DFT results

[r²SCAN] Rh-Pt-Sn compound Rh2PtSn4 (R-3m): E_f = -0.46 eV atom⁻¹
[r²SCAN] natisite-type Na2TiGeO5: E_f = -2.44 eV atom⁻¹
[r²SCAN] lanthanum platinum gallium silicide La2Pt3GaSi4 (P-4m2): E_f = -1.07 eV atom⁻¹
[r²SCAN] KMg4(PO4)3 (P-1): E_f = -2.81 eV atom⁻¹
[r²SCAN] SrCu3Al5 (Pnma): E_f = -0.29 eV atom⁻¹
[r²SCAN+rVV10] thallium holmium telluride Tl9HoTe6 (I4/m): E_f = -0.57 eV atom⁻¹
[r²SCAN] Fe-Sn compound Fe3Sn7 (Im-3m), no spin: E_f = 0.32 eV atom⁻¹
[r²SCAN+rVV10] CuCd2InSe4 (I-42m): E_f = -0.62 eV atom⁻¹
[r²SCAN] Ta3Te4S2 (C2/m): E_f = -0.68 eV atom⁻¹
[r²SCAN+rVV10] terbium iron ruthenium silicide Tb2FeRuSi2 (P-4m2): E_f = -0.71 eV atom⁻¹
[r²SCAN+rVV10] TeSO4 (Cc): E_f = -1.11 eV atom⁻¹
[r²SCAN+rVV10] potassium thorium selenide K2Th2Se5 (Cmcm): E_f = -1.86 eV atom⁻¹
[r²SCANh] ScIn7Al24P32 (P-43m): E_f = -0.68 eV atom⁻¹
[r²SCAN] zinc oxide ZnO (F-43m), no spin: E_f = -1.63 eV atom⁻¹ [lab value: ZnO (zincite, P63mc): formation enthalpy = -1.803 eV/atom (298 K)]
[r²SCAN] Sm-Fe-Co compound Sm2Fe4Co13 (R3m): E_f = -0.07 eV atom⁻¹
[r²SCAN] Ti-Rh compound TiRh5 (Cmmm): E_f = -0.44 eV atom⁻¹